Calculated properties

crystal  space group  system  functional  lattice constant a [Å]  lattice constant c [Å]  mean distance from the doped site to its 4 nearest neighbours [Å]  change in volume per atom [%]
Co₂SrAs₂  I4/mmm  point defect Pt_Co, site fraction 1/10  PBE  4.008  11.64  2.503  1.596